WPd2 [No. 71], +3% biaxial strain in the (001) plane, other dimensions held by DFT (PBEsol) => lowest optical phonon at the zone centre (negative if imaginary) 100.8 cm⁻¹